Simulation summary

Q: What does mBJ give for AlInNa2O12Si4 (C2, monoclinic) (+2.4% (001) biaxial strain, out-of-plane dimension fixed)?
A: The hole effective mass (harmonic mean over directions) is 4.292 m_0.

Q: What does SCAN give for HfLi2MoO6 (R3, rhombohedral)?
A: The hole effective mass (harmonic mean over directions) is 1.954 m_0.